Computed values

gas-phase dissociation BMe2(OEt)⁺ → BMe2 + OEt⁺ (rearranged) by ωB97M-V//ωB97X-D3(BJ) (remark: not checked against measurements) → ΔE of dissociation at 0 K 2.65 eV
gaseous Al(OMe)2⁺, singlet, cation of: dimethoxoaluminium by ωB97X-D3(BJ) → aluminum–oxygen distance (centre to ligand) 1.590 angstrom, angle between two Al–O bonds 180 deg
pristine NiAl (110) facet, F atom (bonded to Ta, and to Al of the surface; one of 2 alike) of intact adsorbed TaF5, adsorption density 1.08 nm⁻² by r2SCAN ΔSCF on r2SCAN+rVV10 geometries (remark: its lab check passed, but had no case like this) → F 1s XPS peak position on a Fermi-referenced binding-energy scale calibrated with one measured line 685.03 eV
gas-phase ion-pair formation e⁻ + ZnMe(CH2Ph) → Zn(CH2Ph)⁺ + CH3⁻ + e⁻ by ωB97M-V//ωB97X-D3(BJ) (remark: not checked against measurements) → minimum energy thermochemically required for the reaction at 0 K 9.85 eV
N vacancy near the interface of Si3N4 deposited on the polar faces of Al0.25Ga0.75N, 3.4 Å into the amorphous Si3N4 from interface 1, the metal face, (0001), of Al0.25Ga0.75N against Si3N4, at a site bonded to 3 Si, Fermi level at the VBM of Al0.25Ga0.75N, against N2 molecules by HISS (remark: one site in one model; not checked against measurements) → defect formation energy in charge state +1 2.51 eV
the transition state in the aqueous cleavage of the Si-H bond of Si(SiH3)3-H (a cluster model of silicon) by two HF, 3 further explicit waters, etchant at 1 mol/L, its parts already together, direct path with no adduct; at this point: Si-F forms, Si-H breaks and 5 H transfers by ωB97M-V/SMD//B3LYP-D4 → Si–H(leaving group) Wiberg bond index 0.42, charge of the central Si in Knizia's intrinsic atomic orbital scheme 0.35 e, IAO-derived partial atomic charge on the H being displaced -0.29 e, Wiberg index for the partially formed Si-F bond 0.36
the reaction Ru(C2H5)(CO)* → Ru(CO)* + C2H5* on Ru(10-11) by harmonic transition-state theory on rev-vdW-DF2 (remark: this method missed its lab check on barriers) → log10(kf/s⁻¹) at 200 °C 10.6, log10(kf/s⁻¹) at 300 °C 10.9, log10(kf/s⁻¹) at 400 °C 11.2, log10 of the reverse reaction rate per site in s⁻¹ at unit coverages and 300 °C 9.4
the reaction TaH2(Cp)* → TaH2* + (Cp)* on N-terminated ε-TaN(10-11) by rev-vdW-DF2 (remark: this method missed its lab check; a much lower path may exist; DFT didn't follow the whole path) → activation barrier relative to the adsorbed reactant 1.67 eV
breakdown of Ti(NH2)Cl2 already adsorbed on N/Ti-terminated TiN(100) into TiCl2* and NH2* by harmonic transition-state theory on rev-vdW-DF2 (remark: this method missed its lab check on barriers) → log10(kf/s⁻¹) at 200 °C -1.7, log10(kf/s⁻¹) at 300 °C 0.8, log10(kf/s⁻¹) at 400 °C 2.6, log10 of the reverse reaction rate per site in s⁻¹ at unit coverages and 300 °C 10.3
a-Al2O3 (7.2 OH/nm²), reaction [C6H6N]* + AlMe2(OiPr) → Me* + [C6H6N]AlMe(OiPr) (AlMe2(OiPr) = isopropoxodimethylaluminium) at a full inhibitor layer of aniline (bound by aniline + OH* → C6H6N* + H2O; 4.5 per nm²), 1.11 nm² supercell, gas pressure 10 Pa by transition-state theory on optB88-vdW//r2SCAN+rVV10 (remark: not checked against measurements; a higher saddle may lie on the way; an unconfirmed saddle; one patch of a glass that a learned potential made; the slab has a lower form; with estimated vibrations) → lg(r_net / s⁻¹) per site, competing pathways excluded, T = 150 °C -33.1, lg(r_net / s⁻¹) per site, competing pathways excluded, T = 250 °C -27.7, lg(r_net / s⁻¹) per site, competing pathways excluded, T = 350 °C -24.1
interstitial H in amorphous In-Ga-Zn oxide (In:Ga:Zn = 4:2:3), 168-atom sample no. 2 by HSE06 (relaxed in HSE06) + transition-state theory with r2SCAN prefactors (remark: a learned potential made the glass; the activation energy is too high, to judge by measurements) → log10 of the defect diffusion coefficient in cm²/s for charge state +1 at 100 °C -20.8, log10 of the defect diffusion coefficient in cm²/s for charge state +1 at 200 °C -16.5, log10 of the defect diffusion coefficient in cm²/s for charge state +1 at 300 °C -13.8, log10 of the defect diffusion coefficient in cm²/s for charge state +1 at 400 °C -11.8
As-site-doped InAs (F-43m) with 2.8×10²⁰ Ge atoms per cm³ (1.56% of that sublattice), regular array of uncharged dopant atoms, r2SCAN+rVV10-optimized cell of the undoped host, spin-orbit effects omitted by r2SCAN (remark: the same calculation in HSE06 missed its lab check) → calculated energy gap change of the dopant-free host with an equal number of holes in a homogeneous neutralizing background 0.005 eV, increase in the optical gap ΔEg,opt (undoped host, equal hole density in jellium) 0.252 eV, hole optical mass in the jellium-doped pure host at equal carrier density 0.470 mₑ, unscreened plasma energy of the pristine host with as many holes and a uniform compensating background charge 0.903 eV
a-SiO2 (4.1 OH/nm²), reaction O-H* + Hf(MeCp)2Me(OMe) → O-Hf(MeCp)2Me* + MeOH (Hf(MeCp)2Me(OMe) = methoxo(methyl)bis(methylcyclopentadienyl)hafnium) at a full inhibitor layer of trimethoxy(propyl)silane (bound by Si(nPr)(OMe)3 + H* → SiC5H13O2* + CH4O; 2.8 per nm²), less one molecule per cell,, supercell area of 1.45 nm² by ωB97M-V//r2SCAN+rVV10 (remark: not checked against measurements; a spectator ligand has slipped on or left its metal; one patch of a glass that a learned potential made; the slab has a lower form) → reaction energy before product desorption, relative to the separated reactants -0.41 eV
freestanding (010)-oriented nonpolar Pbcn Hf0.5Zr0.5O2 thin film with a thickness of 6 cation layers, 2 H2O adsorbed on each side of the slab per 26 Å² cell, Hf and Zr on alternating planes, indexed to a 4.9 × 5.7 × 5.2 Å bulk cell by r2SCAN on r2SCAN+rVV10 geometries (remark: not checked against measurements; it may have no barrier to the lower form; sensitive to the arrangement of H; only metastable) → absolute electrostatic potential energy difference between the vacuum regions on either side of the slab 0.58 eV
La-doped ferroelectric HfO2 (Pca21, 6.25% cation substitution, 1.56% of O sites vacant for charge compensation) with dopants filling adjacent (001) cation planes one after another, stress-free Hf30La2O63 supercell, uniform polarization switching through the Pbcm phase, oxygen passing through the cation planes by r2SCAN (remark: not checked against measurements) → ferroelectric switching barrier 151.9 meV per formula unit, energy difference between the reversed and initial states at fixed dopant positions -0.1 meV per formula unit, ferroelectric polarization Ps along c, half of the total reversal 2P_s 65.1 μC cm⁻²
a 5-layer stack of BN in Ab Bc Cb Ac Ca stacking, sites lettered from the bottom, anions in capitals by rev-vdW-DF2 with spin-orbit coupling (remark: not checked against measurements) → electrostatic potential offset of layer 2 relative to layer 1 (averaged over each layer's atoms, layers labelled from the bottom) 160.9 mV, electrostatic potential offset of layer 3 relative to layer 2 (averaged over each layer's atoms, layers labelled from the bottom) 1.5 mV, electrostatic potential offset of layer 4 relative to layer 3 (averaged over each layer's atoms, layers labelled from the bottom) -137.7 mV, electrostatic potential offset of layer 5 relative to layer 4 (averaged over each layer's atoms, layers labelled from the bottom) -30.6 mV
gaseous HCl, name: hydrogen chloride by PBE0-D3(BJ)//ωB97X-D3(BJ) → ionisation energy (vertical) 12.64 eV
monoclinic Mo8O23 [P2/c] by optB88-vdW//rev-vdW-DF2 (remark: not checked against measurements; its phonons are doubtful) → ΔfH at T = 298 K, harmonic, referenced to Mo(s) + O2(g) at p(O2) = 1 bar -2.144 eV atom⁻¹
(100)-oriented orthorhombic Hf0.5Zr0.5O2 on amorphous SiO2, mean line of the regular Zr atoms inside the orthorhombic Hf0.5Zr0.5O2 in a stack by PBEsol on HSE06 geometries (remark: one small model of the interface; the alloy is an ordered stand-in) → atom-to-atom standard deviation σ of the Zr 3d chemical shift (initial state) 0.07 eV
Mg at the Σ17 (410)[001] symmetric tilt grain boundary in fcc Cu, solute coverage 1.26 atoms/nm² by r2SCAN (remark: this method missed its lab check) → segregation energy at the most stable site, relative to the most stable site in bulk Cu (negative = bound) -0.99 eV
the gas-phase dissociative ionization e⁻ + LaH(OMe)2 → La(OMe)2 + H⁺ + 2 e⁻ by PBE0-D3(BJ)//ωB97X-D3(BJ) (remark: not checked against measurements) → minimum energy thermochemically required for the reaction at 0 K 16.28 eV
PF* → F* + P* on Al/Rh-terminated RhAl(110) by harmonic transition-state theory on RPBE//rev-vdW-DF2 (remark: the path may rise further; only an estimate, as no saddle converged) → log10(kf/s⁻¹) at 200 °C 10.9, log10(kf/s⁻¹) at 300 °C 11.2, log10(kf/s⁻¹) at 400 °C 11.4, log10 of the reverse reaction rate per site in s⁻¹ at unit coverages and 300 °C 9.2
beta-Ga2O3 [C2/m], As on O's site, charge +2, spin 1/2, on the O site with 3 Ga at a mean 1.91 Å, about C1 symmetry, nucleus: Ga with 3 O at 1.80 to 1.84 Å and 1 As at 2.31 Å, 2.31 Å from the atom with the most spin by r2SCAN on HSE06 geometries (remark: this charge is never the stable one; the isotropic part lacks core polarization; in a test radical the isotropic part was over 25% off the all-electron value) → A_iso(⁶⁹Ga) -53.1 MHz, anisotropic part (A∥ − a_iso)/2 of the ⁶⁹Ga hyperfine interaction 1.72 MHz
vacancy of Sn beside a vacancy of S in free-standing monolayer 1T-SnS2 by rev-vdW-DF2 (remark: depends on the cell's size; not checked against measurements) → pairing energy (neutral defects, energy cost of separating the pair) 1.61 eV